Within DFT-LDA, BiSe (P63/mmc) is found to have a formation energy of -0.09 eV/atom. Experimentally, BiSe (P-3m1) has a formation enthalpy of -48.1 kJ/mol (298.15 K, direct synthesis calorimetry).
Within DFT-LDA, ordered GaP0.6As0.4 (I-4m2) is found to have a formation energy of -0.38 eV/atom.
hieratite (K2SiF6) was studied in DFT-LDA, where its formation energy equals -3.37 eV/atom. In experiments on it, the formation enthalpy is -2956 kJ/mol (298 K).
ReMn5Pt2 (P4/mmm) was studied in r2SCAN+rVV10 (remark: doubtful: it includes the strain energy of another functional's geometry), where its formation energy equals -0.25 eV/atom.